Formula; Symmetry; Case; Functional; Ionization potential (IP) [eV]
BaBi2Se4; Cmcm, #63; (001) surface plane, top layer Se, then Bi, from the bulk band edges; HSE06 hybrid DFT; 5.78
Cu3In2GaSe6; C2, #5; (20-1) surface plane, top layer 3 Se, then Cu3InGa2, from the bulk band edges; HSE06 hybrid DFT; 5.61
Rb4Fe2O5; C2/c; (11-1) surface, ending in RbO over Rb, from the bulk band edges; HSE06 hybrid DFT; 3.81
CaBiO3; R3; (11-20) surface, ending in O over O and O, from the bulk band edges; HSE06 hybrid DFT; 5.75